DFT results

crystal; symmetry; theory; remark; result
tetragonal W2IrRh; P4/mmm, tetragonal; HSE06; -; lowest zone-centre optic mode frequency (negative when imaginary) 117.4 cm⁻¹
monoclinic Na5InO4; C2/m, monoclinic; HSE06; -; CBM effective mass 0.39 m₀
rhombohedral ordered Cd0.5Zn1.5SnO4; R-3m, rhombohedral; PET-OMAD-S (machine-learned potential); without LO-TO splitting; highest-frequency Γ mode without LO–TO splitting 654 cm⁻¹
cubic Ba2AlNbO6; Fm-3m, cubic; PET-OMat-S (machine-learned potential); -; compression modulus 158 GPa